Calculated properties

DFT-HSE06 run on wurtzite GaN (P63mc), F on N's site next to Fe on Ga's site, charge +2, spin 5/2, about Cs symmetry, nucleus: F with 1 Fe at 2.10 Å and 3 Ga at 2.21 to 2.31 Å, part of the defect, 2.1 Å from the atom with the most spin finished: net spin on the atom (in its Voronoi cell) = 0.065 electrons, net s spin on the atom (in its PAW sphere) = 0.003 electrons, net p spin on the atom (in its PAW sphere) = 0.041 electrons
HSE06 on r2SCAN geometries run on an extra Co atom in hydrogenated amorphous silicon carbonitride (SiCN:H) with 21% H, mean over cells' lowest sites (remark: not checked against measurements; the glass is a bond-switching model; the guest binds to a flaw of the glass in some cells) finished: transition level above valence band (+2/+1) = 0.74 eV, transition level above valence band (+1/0) = 1.94 eV, transition level above valence band (0/-1) = 2.36 eV
RPBE//r2SCAN+rVV10 run on adsorbate-free GaAs(001)-β2(2×4), reaction H2O(g) → OH* + H* (dissociative adsorption; OH goes to the Ga atom and H to the As atom) at a threefold atom at the trench's edge and the dimer atom that it bears (bare Ga and bare As), surface cell area 2.55 nm² (remark: not checked against measurements) finished: adsorption energy before reaction (negative if bound) = -0.29 eV, reaction energy (from the separated reactants to the product) = -0.08 eV
HSE06-D3(BJ)//r2SCAN+rVV10 run on bulk crystalline HfF4 (C2/c), etch reaction HfF4(s) + 2 iPrOH(g) → HfF2(OiPr)2(g) + 2 HF(g) (remark: only r2SCAN+rVV10 has a lab check's verdict) finished: overall reaction energy per atom removed = 3.01 eV
DFT-r2SCAN run on rearranged form of amorphous InGaZnO4 with OH, then modified (added HF: 6.9 per nm²), recoil ejection of GaF2 from the surface, kick along the outward normal to the group GaF2 as a whole, which has 2 Ga-O bonds to the surface and whose Ga lies 1.08 Å below the highest atom, 1.16 nm² cell at 0 K (remark: a learned potential made the glass) finished: mean length of its Ga-O bonds to the surface (before the kick) = 1.84 Å, mean Ga-F bond length within the group (before the kick) = 1.79 Å, total Bader charge of the group (before the kick) = 0.51 e, Bader charge of the kicked Ga (before the kick) = 1.99 e, mean Bader charge of the O bonded to it (before the kick) = -1.31 e
r2SCAN with HSE06 band edges run on GaAl3P4 (P-43m), Ba on Al's site, an ordered alloy, in the growth that favours it most, with chemical potentials relative to the elements of -2.41 eV for Ba and -1.19 eV for Al (remark: not converged with the cell's size; not checked against measurements) finished: formation energy with Fermi level at valence band top (charge -1) = 5.21 eV
LDA on r2SCAN+rVV10 geometries run on La in place of Hf paired with a vacancy of O at the 180° domain wall on (100) in polar orthorhombic (Pca21) HfO2, with the tetragonal pattern reversed and the polar layers in register, charge +1, defect at (0, 0, 0) and (-0.25, -0.25, 0.25) of the non-polar parent's cell, 3-fold O site, one defect per 51 Å² of wall (remark: not checked against measurements; the wall slides freely from some places; the wall is held partway through a step, so it depends on the defects' spacing; uncorrected for its images' field, which can attract the wall) finished: binding energy to the wall (positive if they attract) = 1.001 eV
DFT-r2SCAN run on cubic RuTi (Pm-3m), Rh impurity, chemical potentials bounded by the elemental phases or spontaneous vacancy formation, competing compounds not considered (remark: this method missed its lab check; this route is in doubt) finished: equilibrium activation energy of diffusion by Ru vacancies, from its most stable site (Ru-rich) = 7.06 eV, equilibrium activation energy of diffusion by Ti vacancies, from its most stable site (Ru-rich) = 5.69 eV, equilibrium activation energy of diffusion by Ru vacancies, from its most stable site (Ti-rich) = 5.36 eV, equilibrium activation energy of diffusion by Ti vacancies, from its most stable site (Ti-rich) = 10.78 eV
PBEsol (partly with r2SCAN force constants) + T-matrix and Boltzmann transport run on zinc telluride, Si_{Te} center, charge state -2, free-carrier scattering neglected, defect concentration 1 × 10²⁰ cm⁻³ (remark: the same calculation in r2SCAN missed its lab check on dopants that give free carriers; the defect's scattering is probably a little low; the change in the bonds probably reaches beyond the atoms calculated) finished: lattice thermal conductivity at 200 K = 22.9 W/(m K), lattice thermal conductivity at 400 K = 11.8 W/(m K), lattice thermal conductivity at 600 K = 7.38 W/(m K)
HSE06 on r2SCAN geometries run on a-In–Ga–Zn–O with cation ratio In:Ga:Zn = 1:4:1, O atom (bonded to 1 In, 2 Ga and 1 Zn; 2.43 Å from the defect) at interstitial H (charge -1; as H on metal; nearest metals Ga at 1.7 Å, Ga at 1.8 Å, Ga at 2.6 Å, Zn at 2.7 Å and In at 3.1 Å) (remark: such values missed their lab check; a learned potential made the glass; usually not the lowest form at this charge) finished: quadrupole coupling C_Q of ¹⁷O = -3.34 MHz
LAK ΔSCF on r2SCAN geometries run on a-In–Ga–Zn–O with cation ratio In:Ga:Zn = 4:2:3, O atom (neighbours Ga at 1.79 Å (which has 4 O), Zn at 1.90 Å (4 O), Zn at 1.90 Å (4 O); 3.62 Å from the defect) at an O vacancy holding one H (charge -1; as H on metal; the missing O was bonded to 1 In, 1 Ga and 1 Zn; nearest metals Ga at 1.8 Å, Zn at 2.5 Å, In at 2.6 Å, Zn at 3.0 Å and In at 3.5 Å) (remark: not checked against measurements; a learned potential made the glass; it may ionize in a larger cell; metals trap two of the electrons, and in HSE06 such forms are almost never as stable as charge +1; without the cell's charged background, about 0.2 eV higher per unit of positive charge) finished: core-level O 1s binding-energy shift (relative to its element's mean in the defect-free film) = -0.48 eV
r2SCAN + defect scattering theory run on cubic nickel disilicide (Fm-3m), one added atom of germanium, in a Si site, the original Si pushed off it (remark: not checked against measurements; the real crystal may never be dilute in its defects; less reliable, as a host atom has left its site) finished: residual resistivity in the dilute limit = 26.2 μΩ cm per at.%
optB86b-vdW run on a bilayer of H-WSTe (S-W-Te from the bottom) in AbA BaB stacking, sites lettered from the bottom, anions in capitals (remark: not checked against measurements; rough, as the gap is nearly or fully closed) finished: electrostatic potential step (vacuum above minus below) = 2609.7 mV, interlayer shear mode of rigid layers = 16.0 cm-1, interlayer breathing mode of rigid layers = 27.0 cm-1
r2SCAN+rVV10 run on initially bare 4H-SiC(11-20), after adsorbing 7.5 HBr per nm², 1.07 nm² cell (remark: from a provisional projection) finished: mean Br-Si ICOHP (added Br bonded to 1 Si) = -6.49 eV, mean Br-Si bond order ICOBI (added Br bonded to 1 Si) = 0.88
DFT-r2SCAN run on polar Pca2₁ phase of HfO2 with 6.25 cat.% La and compensating vacancies on 1.56% of O sites, (001) film, equibiaxial strain +2%, one SQS realization (Hf30La2O63), lowest unconstrained path found for polarization switching in 32 f.u. (remark: not checked against measurements) finished: switching barrier = 38.9 meV per formula unit
DD-PBE0 on r2SCAN geometries run on titanium interstitial in hydrogenated silicon nitride glass (SiN:H), 20 at.% hydrogen, defect charge +1, EF at mid-gap, mean over cells (lowest-energy site in each) (remark: not checked against measurements; the glass is a bond-switching model) finished: solution energy (against a free Ti atom) = -5.10 eV
r2SCAN+rVV10 run on clean Ir(111), band of the bend of CH bonded to two C and Ru (mixed with the C-C stretch of CH bonded to two C and Ru; the 4th highest in wavenumber of 6 such; 2 modes per cell) at the reacting site after the step RuCp2 → Ru(C5H5)* + C5H5*, 1.0 nm² supercell (remark: not checked against measurements; the product may have lower forms) finished: infrared intensity (per cell, field normal to the surface) = 0.0 km/mol
r2SCAN on HSE06 geometries run on zinc-blende InP (F-43m), Se on P's site next to a vacancy of P, charge +1, spin 1/2, about C1 symmetry, nucleus: P with 4 In at 2.55 to 2.56 Å, 2.55 Å from the atom with the most spin (remark: this charge is never the stable one; the isotropic part lacks core polarization) finished: isotropic ³¹P hyperfine coupling a = 138 MHz, axial ³¹P hyperfine coupling b (A∥ = a + 2b) = 22.5 MHz
optB88-vdW//rev-vdW-DF2 run on CH3CH(CH3)CH(CH3)CH3 adsorbed on the Al/Ru-terminated RuAl(110) surface (remark: the same calculation in rev-vdW-DF2 missed its lab check on binding energies) finished: harmonic free energy of adsorption at 10 Pa (200 °C) = 0.33 eV, harmonic free energy of adsorption at 10 Pa (300 °C) = 0.58 eV, harmonic free energy of adsorption at 10 Pa (400 °C) = 0.83 eV
r2SCAN with a full core hole run on amorphous InGaO_x (In/Ga = 1/5), O atom (neighbours Ga at 1.85 Å (which has 4 O), Ga at 1.90 Å (5 O), In at 2.10 Å (6 O); 2.37 Å from the defect) at an O vacancy (charge +2; the missing O was bonded to 1 In and 2 Ga; nearest metals In at 2.3 Å, Ga at 2.5 Å, Ga at 2.9 Å, Ga at 3.1 Å and Ga at 3.3 Å) (remark: such values missed their lab check; a learned potential made the glass; includes a lasting rearrangement of the glass) finished: shift of the onset of the O K-edge absorption (relative to the same atom without the defect) = -0.88 eV, shift of the centroid of the O K-edge absorption (relative to the same atom without the defect) = 0.27 eV
HSE06 ΔSCF on r2SCAN geometries run on amorphous In-Zn oxide (In:Zn = 2:1), O atom (neighbours Zn at 2.05 Å (which has 5 O), In at 2.13 Å (6 O), In at 2.15 Å (6 O), In at 2.17 Å (6 O)), defect-free, quenched sample 3 (remark: not checked against measurements; a learned potential made the glass) finished: core-level O 1s binding-energy shift (relative to its element's mean in the defect-free film) = -0.04 eV
PBEsol on HSE06 geometries run on bixbyite In2O3 (Ia-3), Ge on In's site next to Mg on In's site, charge +1, spin 1/2, on the In site with 6 O at a mean 2.18 Å and the In site with 6 O at a mean 2.19 Å, about C1 symmetry (remark: a lower, rearranged state exists) finished: net spin on all the Ge atoms = 0.00 electrons, net spin on all the In atoms = -0.01 electrons, net spin on all the Mg atoms = -0.01 electrons, net spin on all the O atoms = 1.02 electrons
transition-state theory on HSE06-D3(BJ)//r2SCAN+rVV10 run on α-cristobalite SiO2(101) with 2.4 OSiMe3 and 2.4 OH per nm², reaction O-H* + AlMe3 → O-AlMe2* + CH4 (first ligand exchange), 1.63 nm² cell (remark: r2SCAN+rVV10 missed its lab check on barriers) finished: log10 of the rate of crossing the barrier in s⁻¹ (from the gas at 1 Torr, per free site, 100 °C) = 4.4, log10 of the rate of crossing the barrier in s⁻¹ (from the gas at 1 Torr, per free site, 200 °C) = 3.1, log10 of the rate of crossing the barrier in s⁻¹ (from the gas at 1 Torr, per free site, 300 °C) = 2.4, log10 of the rate of crossing the barrier in s⁻¹ (from the gas at 1 Torr, per free site, 400 °C) = 1.8, log10 of the rate constant of crossing the barrier in s⁻¹ (from the adsorbed state, 100 °C) = 5.6, log10 of the rate constant of crossing the barrier in s⁻¹ (from the adsorbed state, 200 °C) = 6.9
DD-r2SCAN run on β-silicon nitride, Hf_{Si}–O_{i} pair, total spin moment of 1 μB in the -1 charge state and 0 μB in the -2 charge state, with a metastable structure in the -1 charge state (remark: one charge is never the lowest (negative U); such values missed their lab check) finished: emission width at 0 K (electron capture at charge -1) = 0.65 eV, emission width at 0 K (hole capture at charge -2) = 0.62 eV
HSE06 ΔSCF run on orthorhombic Hf0.5Zr0.5O2(100) on amorphous Al2O3, O atom (bonded to 2 Al at 1.85 to 1.94 Å, 1 Hf at 2.29 Å and 1 Zr at 2.34 Å; 2.4 Å from the defect's centre; 0.3 Å into the amorphous Al2O3 from the interface) at an O vacancy (charge 0; at the interface) in a stack (remark: atoms' shifts narrowly missed their lab check; one small model of the interface; the alloy is an ordered stand-in; includes this model's interface dipole) finished: core-level O 1s binding-energy shift (relative to the mean line inside the orthorhombic Hf0.5Zr0.5O2 without the defect) = 0.24 eV
HSE06 on r2SCAN geometries run on amorphous InGaO_x (In/Ga = 2/1), O atom (of a hydroxyl; neighbours In at 2.12 Å (which has 6 O), In at 2.17 Å (6 O), In at 2.34 Å (6 O); H at 0.998 Å; 1.0 Å from the defect) at interstitial H (charge +1; as a hydroxyl; nearest metals In at 2.4 Å, In at 2.4 Å, In at 2.7 Å, Ga at 2.7 Å and Ga at 2.9 Å) (remark: such values missed their lab check; a learned potential made the glass) finished: quadrupole coupling C_Q of ¹⁷O = -4.06 MHz, field-gradient asymmetry η = 0.56
RPBE//rev-vdW-DF2 run on the reaction Hf(N(CH3)2)(NH2)(Cp)* → Hf(N(CH3)2)Cp(NH)* + H* on Hf/N-terminated HfN(100) (remark: this method puts whole depositions too far uphill) finished: reaction energy (each species adsorbed separately) = -0.66 eV
r2SCAN+rVV10 run on amorphous Ta2O5 with 4.7 OH per nm², N atom (in C9H24N3Zr; bonded to 2 C and Zr; N-C 1.45 Å, N-Zr 2.03 Å; one of 2 alike) of the adsorbed product of the step O-H* + Zr(NEtMe)4 → O-Zr(NEtMe)3* + HNEtMe, coverage 0.79 per nm² (remark: one small patch, and a learned potential made the glass; the surface is metastable, as it has a lower form; the product may have lower forms) finished: height above the adsorbate-free surface's top heavy atom = 0.9 Å
DFT-HSE06 run on orthorhombic disilicon dinitride oxide (Cmc2_1), vanadium dopant on a Si site, charge 0, spin 1/2, about C1 symmetry, nucleus: Si with 1 O at 1.62 Å and 3 N at 1.71 to 1.73 Å, 2.97 Å from the atom with the most spin (remark: the isotropic part lacks core polarization) finished: isotropic ²⁹Si hyperfine coupling a = -15.3 MHz, axial ²⁹Si hyperfine coupling b (A∥ = a + 2b) = -1.24 MHz
RPBE run on germanium, C_{Ge}–F_{i} pair, C2v center of charge -1, computed at the host's experimental unit-cell dimensions (remark: the cell may be too small) finished: mean distance from C to 4 Ge neighbours (for the defect's C, 64-site cell, one k-point) = 2.107 Å, mean distance from F to 2 Ge neighbours (for the defect's F, 64-site cell, one k-point) = 2.192 Å
G0W0@ωB97X-D3(BJ)//ωB97X-D3(BJ) run on gaseous InMe3(CO), name: carbonyltrimethylindium (remark: not checked against measurements) finished: binding energy of occupied level 8 (counted from the highest, with levels of like energy grouped) = 21.5 eV, binding energy of occupied level 9 (counted from the highest, with levels of like energy grouped) = 23.4 eV, binding energy of occupied level 10 (counted from the highest, with levels of like energy grouped) = 23.5 eV, binding energy of occupied level 11 (counted from the highest, with levels of like energy grouped) = 36.5 eV
optB86b-vdW on r2SCAN geometries run on hexagonal rhenium (P6_3/mmc), Ca impurity (remark: the same calculation in r2SCAN missed its lab check on differences between solutes; may not be converged with the cell's size; this route is in doubt) finished: equilibrium activation energy of diffusion by vacancies, from its most stable site = 4.17 eV